First-principles data

| Formula | Symmetry | Case | Method | Remark | Formation energy [eV] |
|---|---|---|---|---|---|
| Hf3Ir12Sc | P4/mmm | neutral V_Hf center (site 2 of 2), supercell size: 32 atoms, reference: pure elements | MACE-MPA-0 (machine-learned potential) | - | 5.72 |
| HfAuAl | P-6m2 | neutral Au vacancy, 36-atom cell, from the pure elements | HSE | doubtful: it includes the strain energy of another functional's geometry | 2.70 |
| Ti2WIn | P4/mmm | neutral W-on-In antisite, 32-atom cell, from the pure elements | HSE | doubtful: it includes the strain energy of another functional's geometry | 1.50 |
| NaAlAsO4F | C2/c | neutral He interstitial, 32-atom cell, from the pure elements | r²SCAN | - | 0.97 |
| MgHf4S8 | C2/m | neutral Hf vacancy (site 2 of 2), 26-atom cell, from the pure elements | PET-OMat-S (machine-learned potential) | - | 3.43 |
| BiPdTi6 | Pm-3 | neutral V_Ti center, supercell size: 32 atoms, reference: pure elements | r²SCAN+SOC | doubtful: it includes the strain energy of another functional's geometry | 2.19 |
| BaMn4P4Y | P4/mmm | neutral V_Mn center, supercell size: 40 atoms, reference: pure elements | HSE | doubtful: it includes the strain energy of another functional's geometry | 0.02 |
| AsGa3P2 | C2/m | neutral V_Ga center (next to 1 Ga and 3 P), supercell size: 36 atoms, reference: pure elements | HSE | doubtful: it includes the strain energy of another functional's geometry | 3.42 |
| ZrSnS4 | C2/m | neutral Sn interstitial, 36-atom cell, from the pure elements | r²SCAN+D3(BJ) | - | 0.91 |
| CaCoC2O6 | R-3 | neutral Co vacancy, 40-atom cell, from the pure elements | r²SCAN+rVV10 | - | 3.81 |
| CaPt3Si | I4mm | neutral V_Si center, supercell size: 25 atoms, reference: pure elements | SevenNet-l3i5 (machine-learned potential) | - | 3.36 |
| CrMnV4 | P4/mmm | neutral Cr_V center (next to 4 Cr, 1 Mn and 9 V), supercell size: 24 atoms, reference: pure elements | r²SCAN | - | 0.24 |
| Hf2TaSe6 | - | neutral Ta-on-Hf antisite in a sheet, 36-atom cell, from the pure elements | MACE-MPA-0 (machine-learned potential) | - | 1.78 |
| Al2BFe6 | P-62m | neutral V_Fe center (13-fold site), supercell size: 27 atoms, reference: pure elements | GGA-PBEsol | - | 1.42 |
| Rh4SbSn3 | Pm | neutral Sn_i center, supercell size: 32 atoms, reference: pure elements | vdW-DF-C09 | doubtful: it includes the strain energy of another functional's geometry | 2.82 |
| 312 MAX phase C2SnZr3 | - | neutral V_Zr center (3-fold site), supercell size: 36 atoms, reference: pure elements | SG4 | doubtful: it includes the strain energy of another functional's geometry | 5.55 |